Simulation summary

[DFT-r2SCAN] Hg2ZnO3 in Cmc21: volume = 15 A^3/atom
[DFT-r2SCAN] KGd(CO3)2 in C2/c, no. 15: volume = 13 A^3/atom